Computed values

FeNi9Cu2 (space group P4/mmm) was studied in hybrid DFT (HSE06), where its calculated band gap equals 0.00 eV.
BaCu4Ge2 (space group Cmmm) was studied in DFT (r2SCAN), where its states at the Fermi level equals 0.40 per eV per atom.